Computed values

Within Boltzmann equation in PET-MAD, on a structure that the potential relaxed and DFT didn't, Cu2HgSiTe4 [Pc] (temperature: 300) is found to have a proportion of lattice thermal conductivity due to interband phonon tunnelling at 300 K (Boltzmann transport, machine-learned interatomic potential) of 4.61 %, a relative weight of the four-phonon channel in the scattering of phonons that carry heat, from MLIP-based Boltzmann transport at 300 K of 15.4 %, a cutoff MFP giving half of the total lattice thermal conductivity at 300 K by the BTE with a machine-learned force field of 86.2 nm, a κ_ph(300 K) along a from Boltzmann transport with a machine-learned force field of 1.83 W m⁻¹ K⁻¹, a κ_L along b at 300 K (BTE, MLIP) of 1.59 W m⁻¹ K⁻¹ and a c-axis phonon thermal conductivity κ_ph at T = 300 K (Boltzmann transport equation, MLFF) of 1.85 W m⁻¹ K⁻¹. Within r2SCANh, Ga2Al5P5S3 [Pmc21] is found to have an optical permittivity ε_opt of 6.29, a lowest Γ-point optical vibrational wavenumber of 61 cm⁻¹ and a highest zone-centre phonon wavenumber with the longitudinal-optical (LO) correction of 554 cm⁻¹. tetragonal Ba2O5Ru [I4mm, tetragonal] was studied in DFT-r2SCAN, where its bulk modulus B_0 equals 55 GPa. B1 NZr was studied in isotropic Eliashberg theory in PBEsol, where its isotropic Eliashberg T_c equals 8.4 K. In experiments on it, the superconducting temperature is 10.7 K (NaCl structure, approximate). monoclinic Ga2Gd4O9 [P21/c, monoclinic] was studied in DFT-r2SCAN, where its cell volume per atom equals 14 Å^3/atom. Within r2SCAN+U+rVV10, monoclinic FO4V2 [C2/m, monoclinic] is found to have a bulk modulus B_0 of 42 GPa. KInOS [I212121] (bands: hse06, direction: fastest, kelvin: 300, field: 100, length: 50) was studied in ensemble Monte Carlo (on r2SCAN's valleys corrected by HSE06), where its peak drift velocity v_p of electrons equals 1.56 10⁷ cm/s, its field E at which electron v_d reaches 90% of v_max equals 220 kV/cm, its drift velocity of electrons in an electric field of 100 kV/cm equals 0.75 10⁷ cm/s, its average electron energy at 100 kV/cm equals 0.055 eV, its average electron velocity over the first 50 nm at 100 kV/cm equals 0.72 10⁷ cm/s and its electron mobility parallel to the electric field (Monte Carlo) equals 91 cm² V⁻¹ s⁻¹. Within r2SCAN+rVV10, Er3Si5 [P-62m] is found to have an ω_p,max of 3.72 eV and a ratio of the highest to the intermediate plasma energy ħω_p of 1.1. Within DFT-r2SCAN, CoGa4 [R-3m] is found to have a formation energy from the elements of -0.1 eV per atom. orthorhombic Br3CaCl2Li [Ima2, orthorhombic] was studied in HSEsol, of the electrons alone, at long wavelengths, where its double refraction equals 1.091 and its real part of the refractive index equals 2.036. Within r2SCAN, from the optical spectrum, orthorhombic Sc18C2O6N9H [Pmmm, orthorhombic] is found to have a free-carrier plasma frequency ω_p of 3.13 eV. Pb2InPaS6 [P21/c] was studied in DFT-PBEsol, where its bulk modulus B_0 equals 66 GPa. Ba4Al6WO16 [I-4m2] was studied in DFT-HSE06, where its theoretical bandgap equals 5.6 eV. AlSb [F-43m] was studied in DFT-HSE06, where its theoretical smallest direct band-gap energy E_g,dir equals 2.24 eV. When it is measured, the smallest direct gap is 2.38 eV (sphalerite). Within linear response in r2SCAN, cubic Y6Al2CH [Fm-3m, cubic] (spin-orbit: if heavy) is found to have a λ of 0.35. tetragonal LaNaPb4Se6 [I41/amd, tetragonal] was studied in DFT-r2SCAN, where its theoretical smallest direct band-gap energy E_g,dir equals 1.27 eV.